| Formula | Symmetry | Case | Functional | Remark | Result |
|---|---|---|---|---|---|
| monoclinic GaAsO4 | P21/c, #14 | - | DFT (r2SCAN) | - | electronic permittivity by r2SCAN 4.21 |
| monoclinic Sc5As2Se4 | C2/m, #12 | - | r²SCAN+rVV10 | - | energy of formation -1.82 eV per atom |
| NaInSe2 | R-3m | - | r²SCAN+rVV10, without spin-orbit coupling, averaged at 300 K, over all directions | - | mean hole mass 0.732 mₑ |
| LiNb2O5 | P1 | - | DFT (r2SCAN) | - | bulk modulus 129 GPa |
| orthorhombic Sc2SbO | Pmmn, #59 | - | DFT (r2SCAN) | - | density 5.24 g/cm³; energy above competing phases 45 meV/atom; cohesive energy 5.51 eV/atom; states at Fermi level 0.40 per eV per atom |
| tetragonal InPd4Mn2Sb | P4/mmm, #123 | - | DFT (r2SCAN) | - | density 9.78 g/cm³; energy above competing phases 23 meV/atom; cohesive energy 3.98 eV/atom; states at Fermi level 0.38 per eV per atom |
| tetragonal Sn4FeMn | I422, #97 | - | DFT (r2SCAN) | - | chroma C* 0.0; lightness L* 83; redness a* 0.00; yellowness b* 0.0; least plasma energy over polarisations 2.69 eV; ratio of the second-greatest to the greatest of the three principal plasma energies 0.88 |
| monoclinic GaCuTeS | Cc, #9 | temperature: 300, mass of: Te, mass: 32.1 | Boltzmann equation in r²SCAN, with Te's mass set to 32.1 | - | share of the lattice thermal conductivity that is tunnelling between modes at 300 K by the Boltzmann equation in r2SCAN, with one element's mass changed 1.56 %; share of the heat-carrying phonons' scattering that is by four-phonon collisions at 300 K by the Boltzmann equation in r2SCAN, with one element's mass changed 11.4 %; free path beyond which half of the heat is carried at 300 K by the Boltzmann equation in r2SCAN, with one element's mass changed 192.2 nm; lattice thermal conductivity along a at 300 K by the Boltzmann equation in r2SCAN, with one element's mass changed 8.75 W/(m K); lattice thermal conductivity along b at 300 K by the Boltzmann equation in r2SCAN, with one element's mass changed 8.07 W/(m K); lattice thermal conductivity along c at 300 K by the Boltzmann equation in r2SCAN, with one element's mass changed 9.33 W/(m K) |
| rhombohedral ordered PbTe0.5S0.5 | R-3m, #166 | wavelength: 248 | HSE06 with independent particles, at long wavelengths | - | long-wave refractive index by independent particles on HSE06's bands 3.92; long-wave birefringence by independent particles on HSE06's bands 0.020 |
| HgIn4Te3 | C2/m | (20-1) surface | r²SCAN+rVV10 | perhaps lowered by a distortion | surface energy 0.32 J/m² |
| LaAg2Sb2 | P4/nmm | (102) surface | r²SCAN+rVV10 | - | surface energy 0.60 J/m² |
| Yb2Zn17 | R-3m | - | anisotropic Eliashberg theory in r²SCAN | - | superconducting temperature by anisotropic Eliashberg theory in r2SCAN 0.2 K |
| rhombohedral Y2SiTe | R-3m, #166 | - | Boltzmann equation in r²SCAN | without scattering by electrons; metallic, and in good metals electrons carry most of the heat; the lattice part leaves out scattering by electrons, so may be too high | ratio of the best direction's lattice thermal conductivity to the worst's at 300 K by the Boltzmann equation in r2SCAN 1.07; lattice thermal conductivity in r2SCAN at 300 K in the worst direction 12.68 W/(m K); mean lattice thermal conductivity at 300 K by the Boltzmann equation in r2SCAN 12.97 W/(m K) |
| orthorhombic TiAlCsO4 | Imm2, #44 | - | DFT (r2SCAN) | - | energy of formation -3.06 eV per atom |
| rhombohedral AlZnAsS | R3m, #160 | - | r²SCAN+rVV10 | - | lattice thermal conductivity in its best direction at 300 K by the Boltzmann equation in r2SCAN 19.95 W/(m K) |
| La2Zr3Si4 | P21/c | (30-2) surface | DFT (r2SCAN) | - | surface energy 1.43 J/m² |
| LiCoAlF6 | P42nm | - | r²SCAN+U | - | density 3.71 g/cm³; energy above competing phases -2 meV/atom |
| Cd3BeS4 | I-42m | - | r²SCAN+rVV10 | - | density 4.52 g/cm³; energy above competing phases 26 meV/atom; cohesive energy 3.38 eV/atom |
| orthorhombic Tl3F5 | Pnma, #62 | - | r²SCAN0 | - | electronic permittivity 3.17; lowest optical vibration at Γ 13 cm⁻¹; highest vibration at Γ, with the longitudinal shift 452 cm⁻¹ |
| tetragonal ordered Mg0.5Hg0.5Se | I-42d, #122 | temperature: 300, bands: hse06, carriers: holes, doping: 19 | r²SCAN's bands fitted to HSE06's (with spin-orbit coupling) | - | band gap of the bands used, in HSE06 with spin-orbit coupling 1.60 eV |
| orthorhombic Ga4As2O9 | Pbam, #55 | - | DFT (r2SCAN) | - | bulk modulus 107 GPa |
| Li3TbP2 | P-3m1 | (0001) surface | DFT (r2SCAN) | 4f levels left out | ionization potential 3.02 eV |
| monoclinic CdBiO2Cl | P21/m, #11 | - | an optimally tuned hybrid (PBE-based, with a spin-orbit correction) | - | computed excess of the least direct gap over the band gap, by the optimally tuned hybrid 0.14 eV |
| monoclinic Cd5Na7 | C2/m, #12 | - | r²SCAN+rVV10 | - | width of the hyperbolic range of photon energy 0.00 eV; chroma C* 2; lightness L* 88; redness a* -2; yellowness b* 1; least plasma energy over polarisations 3.52 eV |
| monoclinic CuSi2P3 | Cc, #9 | - | hybrid DFT (HSE06) | - | net moment 0.00 μB per atom |
| tetragonal Zn2SiS4 | I-4, #82 | temperature: 300 | Boltzmann equation in r²SCAN | - | mean lattice thermal conductivity in r2SCAN at 300 K 11.0 W/(m K); lattice thermal conductivity in its worst direction at 300 K by the Boltzmann equation in r2SCAN 10.50 W/(m K); ratio of the best direction's lattice thermal conductivity to the worst's at 300 K by the Boltzmann equation in r2SCAN 1.07; mean width of the phonons, as a share of their frequency, at 300 K by the Boltzmann equation in r2SCAN 1.11 %; share of the lattice thermal conductivity that is tunnelling between modes at 300 K by the Boltzmann equation in r2SCAN 0.71 % |
| ZrNi4As2 | P42/mnm | - | DFT (r2SCAN) | - | density 8.59 g/cm³; energy above competing phases -14 meV/atom; cohesive energy 4.85 eV/atom; states at Fermi level 0.72 per eV per atom |
| orthorhombic Bi4Ba3Li4 | Immm, #71 | (0 0 1) slab | DFT (r2SCAN) | - | surface energy 0.54 J/m² |
| orthorhombic PdSmGe | Pnma, #62 | - | DFT (r2SCAN) | - | energy of formation -1.01 eV per atom |
| monoclinic CoCa2TeO6 | P21/c, #14 | - | r²SCAN+U | - | net moment 0.00 μB per atom |
| trigonal In2Bi4S9 | P-3c1, #165 | - | AMSET without the carriers' screening of phonons (r²SCAN's bands fitted to HSE06's, with spin-orbit coupling) | - | share of polar phonons in the pure crystal's scattering of electrons at 900 K 96 %; ratio of the best axis's peak power factor with electrons at 900 K by AMSET to the worst axis's at that doping 8.7; peak power factor with electrons at 900 K by AMSET along the best axis 4.6 μW/(cm K²); conductivity with 10¹⁹ electrons per cm³ at 900 K by AMSET 16 S/cm; mobility with 10¹⁹ electrons per cm³ at 900 K by AMSET 10 cm²/(V s) |
| Fe3NiP2 | P-62m | - | DFT (r2SCAN) | - | energy of formation -0.38 eV per atom |